r2SCAN meta-GGA run on aktashite (Hg₃Cu₆As₄S₁₂) finished: incompressibility = 61 GPa
r2SCAN meta-GGA run on GaZr₄P in P4/mcc, tetragonal finished: incompressibility = 126 GPa